Relaxed structures from a DFT study of a recoiling W atom in WS2; 2H polytype, bonded to 6 S, 150-atom cell at 0 K, at r2SCAN+rVV10's lattice, 55° from pointing at a bonded neighbour, on a line that passes 0.8 Å from the W atom 3.1 Å ahead

They can include metastable forms, forms that only their symmetry keeps from distorting, and reference structures, such as a clean host or a free molecule. Many lattices were held, and may come from another functional. Learned potentials proposed many of the starting structures, and made any amorphous part.

A supercell after a recoil (100 S and 50 W atoms), relaxed in r2SCAN:
150
Lattice="6.3462 5.4959 -12.4532 1.5865 8.2439 12.4532 15.8654 0 0" pbc="T T T"
S 17.44 6.192 -11.311
S 13.781 6.36 -11.079
S 20.32 6.39 -10.949
S 10.796 6.489 -10.89
S 7.634 6.45 -10.784
W 14.046 4.64 -9.363
W 17.288 4.598 -9.41
W 20.368 4.61 -9.352
W 12.406 7.402 -9.363
W 10.89 4.648 -9.338
W 7.771 4.653 -9.342
W 9.239 7.355 -9.283
W 20.071 7.696 -9.093
W 15.87 7.41 -8.367
S 17.939 6.523 -8.06
S 6.147 3.699 -7.825
S 9.327 3.718 -7.772
S 12.482 3.741 -7.779
S 18.801 3.678 -7.798
S 15.675 3.779 -7.8
S 10.874 6.478 -7.774
S 7.793 6.408 -7.697
S 13.896 6.426 -7.731
S 20.829 6.253 -7.577
S 4.519 4.644 -4.674
S 14.051 4.648 -4.69
S 17.223 4.647 -4.684
S 7.697 4.65 -4.683
S 10.869 4.652 -4.69
S 6.115 7.402 -4.674
S 9.284 7.398 -4.683
S 12.457 7.401 -4.687
S 15.64 7.393 -4.693
S 18.815 7.396 -4.685
S 7.695 10.143 -4.681
S 10.866 10.144 -4.682
S 14.035 10.147 -4.685
S 17.225 10.141 -4.689
S 20.393 10.141 -4.686
W 6.108 3.733 -3.124
W 9.286 3.74 -3.124
W 12.462 3.735 -3.137
W 15.632 3.734 -3.125
W 18.8 3.729 -3.117
W 7.7 6.482 -3.122
W 10.873 6.482 -3.127
W 14.047 6.48 -3.131
W 17.224 6.478 -3.127
W 20.392 6.479 -3.119
W 9.282 9.228 -3.121
W 12.455 9.229 -3.124
W 15.631 9.23 -3.134
W 18.807 9.227 -3.124
W 21.976 9.231 -3.118
S 2.932 1.897 -1.557
S 6.104 1.904 -1.566
S 9.285 1.905 -1.571
S 12.464 1.909 -1.577
S 15.629 1.903 -1.565
S 4.522 4.647 -1.557
S 7.69 4.651 -1.568
S 10.885 4.651 -1.572
S 14.044 4.651 -1.567
S 17.212 4.65 -1.559
S 6.112 7.398 -1.559
S 9.287 7.395 -1.561
S 12.461 7.396 -1.569
S 15.634 7.398 -1.574
S 18.803 7.397 -1.562
S 7.696 10.148 -1.56
S 10.869 10.145 -1.563
S 14.045 10.145 -1.57
S 17.213 10.146 -1.572
S 20.386 10.149 -1.564
S 9.271 4.17 1.296
S 14.034 6.613 1.514
S 6.099 9.213 1.537
S 9.287 9.258 1.523
S 12.463 9.287 1.54
S 20.41 11.882 1.531
S 10.908 11.971 1.547
S 14.045 11.965 1.542
S 17.214 11.952 1.538
S 2.82 3.696 1.601
S 6.054 3.754 1.562
S 17.156 6.432 1.592
S 4.466 6.459 1.563
S 7.643 6.541 1.56
S 10.893 6.576 1.557
S 18.776 9.191 1.558
S 15.641 9.263 1.556
S 7.718 11.995 1.564
S 15.439 3.61 1.741
S 12.454 3.729 1.697
W 9.41 1.954 1.778
W 4.452 4.634 3.126
W 7.684 4.686 3.096
W 10.806 4.751 3.118
W 13.99 4.898 3.144
W 6.063 7.405 3.112
W 18.759 7.373 3.128
W 9.272 7.456 3.101
W 12.466 7.492 3.115
W 15.606 7.452 3.128
W 7.706 10.14 3.091
W 20.383 10.101 3.11
W 10.871 10.159 3.106
W 14.048 10.175 3.117
W 17.223 10.162 3.119
W 17.108 4.599 3.16
S 6.084 3.739 4.645
S 2.86 3.713 4.702
S 15.422 3.705 4.668
S 12.455 3.891 4.68
S 4.484 6.467 4.682
S 7.66 6.525 4.652
S 17.161 6.464 4.687
S 10.869 6.584 4.663
S 14.027 6.65 4.732
S 6.114 9.225 4.669
S 18.787 9.209 4.681
S 9.277 9.256 4.671
S 12.453 9.292 4.682
S 15.642 9.281 4.688
S 9.279 4.057 4.857
S 2.936 7.395 7.77
S 6.104 7.398 7.769
S 9.278 7.401 7.762
S 12.457 7.399 7.759
S 15.635 7.397 7.767
S 4.522 10.144 7.771
S 7.693 10.146 7.77
S 10.868 10.148 7.772
S 14.044 10.143 7.761
S 17.221 10.146 7.767
W 4.521 6.48 9.331
W 7.694 6.482 9.325
W 10.868 6.478 9.314
W 14.045 6.478 9.319
W 17.217 6.481 9.331
W 6.106 9.229 9.331
W 9.279 9.229 9.328
W 12.46 9.226 9.326
W 15.633 9.231 9.323
W 18.802 9.228 9.33
S 2.936 7.399 10.894
S 6.108 7.396 10.889
S 9.284 7.39 10.88
S 12.454 7.381 10.868
S 15.625 7.399 10.885
